Computed values

formula	space group	theory	remark	total magnetic moment per atom [μB per atom]
Ti8ON3	C2/m, no. 12	r2SCAN+rVV10	-	0.00
V6SiC4	P63/mmc, no. 194	r2SCAN	-	0.00
CuBC4N4	P-43m, no. 215	r2SCAN+rVV10	-	0.00
Al7RhRu8O32	P-1, no. 2	r2SCAN	the magnetic order is undecided	0.00
KInTe2	I4/mcm, no. 140	r2SCAN	-	0.00
NiCu6	R-3m	r2SCAN	-	0.00
CaZn2As2	P-3m1, no. 164	r2SCAN+rVV10	-	0.00
cubic BN	-	HSE06	-	0.00